DD-PBE0 on HSE06 geometries run on ordered Hf0.5Zr0.5O2 (Pc, monoclinic), scandium-hydrogen pair (Sc_Hf–H_i), polar orthorhombic phase, Hf and Zr in alternate (001) planes, charge -1, spin 1/2, about C1 symmetry, nucleus: Sc with 7 O at 2.10 to 2.32 Å and 1 H at 2.36 Å, part of the defect, 3.77 Å from the atom with the most spin (remark: this charge is never the stable one) finished: atomic spin population (Voronoi partitioning) = 0.004 electrons
r2SCAN+rVV10+SOC run on complex of substitutional Ga_B and a neighboring H adatom in an isolated h-BN monolayer (remark: the conduction band edge is a weakly bound state; such values missed their lab check) finished: (+/0) defect level below the bottom of the conduction band = 4.74 eV, (0/−) defect level below the bottom of the conduction band = 3.15 eV
DFT (r2SCAN) run on monoclinic Ga2O3, chlorine-sulfur pair (Cl_O–S_O), +1 charge state, on the oxygen site with 3 gallium neighbors between 1.84 and 1.94 Å finished: Ga Bader charge (one atom, 2.8 Å from the defect center) = 1.86 e, O Bader charge (one atom, 3.2 Å from the defect center) = -1.30 e, O Bader charge (one atom, 3.4 Å from the defect center) = -1.31 e, q_Bader(Ga) for one atom 3.6 Å from the defect center (lower of 2 distinct values at this distance) = 1.89 e, Bader charge of one Ga atom 3.6 Å from the defect center (higher value of the 2 types at that distance) = 1.96 e, O Bader charge (one atom, 3.8 Å from the defect center) = -1.30 e
DFT (r2SCAN) run on lattice diffusion of Br in Rh (remark: this method missed its lab check) finished: relative energy of substitutional Br, referenced to the most stable Br state there = 0.00 eV, ΔE(Br_Rh–V_Rh) vs. the lowest-energy Br configuration there = 0.70 eV